At the rVV10 level, Pd2SiGeS6 (space group No. 8) shows an electron effective mass m* of 0.45 m0.
According to PET-OMAD-S (machine-learned potential), Pd2In (space group No. 160) has a bulk modulus of 129 GPa.
At the EAM (force field) level, TaW5 (space group No. 65) shows a volume of 16.1 A^3/atom.
According to r²SCAN, CrIr2Zn (space group No. 65) has an a-axis lattice constant of 3.868 Å, a b-axis lattice constant of 3.870 Å, a c of 7.098 Å, a mass density of 15.69 g/cc, a mean distance to the closest neighbouring atom of 2.594 Å and a mean bond length at the Cr site for 12-fold coordination of 2.621 Å.